First-principles data

| compound | case | theory | remark | result |
|---|---|---|---|---|
| interstitial H near the interface of amorphous Al2O3 on amorphous SiO2 | 1.5 Å into the amorphous Al2O3 from interface 1, bonded to 1 O at charge +1, bonded to 2 Al at charge -1 | r²SCAN | one site in one model; its depth differs with its charge; the same calculation in HSE06 missed its lab check | +1/-1 CTL referenced to the VBM of amorphous Al2O3 2.92 eV |
| amorphous 4:2:3 indium-gallium-zinc oxide | O atom (bonded to 1 In and 2 Zn; 2.76 Å from the defect) at an O vacancy with one H 2.8 Å away (charge -1; as H on metal; the missing O was bonded to 3 In; the metals nearest to the vacant site are In at 1.9 Å, In at 2.0 Å, In at 2.5 Å, In at 3.1 Å and In at 3.2 Å) | r²SCAN | not checked against measurements; a learned potential made the glass; metals trap two of the electrons, and in HSE06 such forms are almost never as stable as charge +1; without the cell's charged background, about 0.2 eV higher per unit of positive charge; with the core hole its sign may differ | initial-state O 1s core-level binding energy shift relative to the O average in the defect-free film -0.44 eV; initial-state chemical shift of the O 1s XPS binding energy from the same atom's defect-free value 0.09 eV |